compound  space group  method  ρλ product along the least favorable axis [×10⁻¹⁶ Ω m²]
CuMgInF6  #102  r2SCAN  464
Pd3Ga2S2  #166  r2SCAN  25.0